Formula  Space group  Case  Theory  Remark  Result
trigonal Au$_2$CrO$_2$  P$\bar{3}$m1  +0.5% (0001) biaxial strain  WC  doubtful  DOS within ~0.2 eV of E$_F$ 0.466 states/eV per atom
tetragonal Ni$_2$HfGe$_2$  I4/mmm  -  r²SCAN  -  DOS within ~0.2 eV of E$_F$ 0.528 states/eV per atom; free-carrier plasma energy averaged over all directions 5.188 eV; ω$_p$ (basal plane) 4.485 eV; bare c-axis plasma frequency ω$_p$,c 6.364 eV; orientationally averaged ρλ figure of merit 10.54 10⁻¹⁶ Ω m²; basal-plane ρλ 12.91 10⁻¹⁶ Ω m²
MgAg3  P63/mmc  on the lattice of PdAg3  PBEsol+SOC  -  DOS within ~0.2 eV of E$_F$ 0.261 states/eV per atom
tetragonal LaEuPo$_2$  P4/mmm  shear strain of +2.25% between the [001] and [100] directions  GGA-PBEsol  -  DOS within ~0.2 eV of E$_F$ 0.508 states/eV per atom; average Fermi velocity 5.354 10⁵ m/s; spin polarization around the Fermi energy 15.84 %; maximum site-projected spin moment 6.885 μB; energy difference ΔE with respect to the unstrained lattice 0.644 meV atom⁻¹; τ 0.259 GPa
hexagonal CoZn$_2$Al$_6$  P$\bar{6}$2m  -  HISS  -  DOS within ~0.2 eV of E$_F$ 0.289 states/eV per atom
MgScAu2  P4/mmm  -  SOGGA  -  DOS within ~0.2 eV of E$_F$ 0.469 states/eV per atom; average Fermi velocity 7.277 10⁵ m/s; G$_H$ 37.09 GPa; modulus of elasticity (Hill average) 99.07 GPa; free-carrier plasma energy averaged over all directions 6.442 eV; ω$_p$ (basal plane) 6.225 eV
tetragonal LuMo$_5$  P4/mmm  +0.5% strain applied along the [100] axis  GGA-PBEsol  -  DOS within ~0.2 eV of E$_F$ 0.745 states/eV per atom; energy difference ΔE with respect to the unstrained lattice 0.381 meV atom⁻¹; uniaxial tensile stress (negative in compression) 1.470 GPa
rhombohedral Ru$_2$CoAl$_4$  R$\bar{3}$m  uniaxial strain ∥ [11$\bar{2}$0]: +2%, transverse dimensions constant  GGA-PBEsol  -  DOS within ~0.2 eV of E$_F$ 0.523 states/eV per atom; energy difference ΔE with respect to the unstrained lattice 4.702 meV atom⁻¹; uniaxial tensile stress (negative in compression) 5.246 GPa
tetragonal Ti$_3$Cu  P4/mmm  -  r²SCAN  -  DOS within ~0.2 eV of E$_F$ 0.855 states/eV per atom; G$_H$ 53.65 GPa; modulus of elasticity (Hill average) 140.9 GPa; elastic modulus C$_{11}$ 199.0 GPa; elastic modulus C$_{12}$ 67.85 GPa; elastic modulus C$_{13}$ 107.2 GPa
hexagonal Sc$_3$Pb  P6$_3$/mmc  -  GGA-PBEsol  -  DOS within ~0.2 eV of E$_F$ 1.939 states/eV per atom; G$_H$ 33.34 GPa; modulus of elasticity (Hill average) 85.95 GPa; elastic modulus C$_{11}$ 101.7 GPa; elastic modulus C$_{12}$ 50.67 GPa; elastic modulus C$_{13}$ 47.51 GPa
Hg7Cu  Fmmm  on the lattice of Ag7Cu  GGA-PBEsol  doubtful  DOS within ~0.2 eV of E$_F$ 0.347 states/eV per atom
hexagonal plutonium trichloride  P6$_3$/m  +4.5% biaxial strain in (0001), no Poisson relaxation  SOGGA  doubtful  DOS within ~0.2 eV of E$_F$ 2.327 states/eV per atom; spin polarization around the Fermi energy 100 %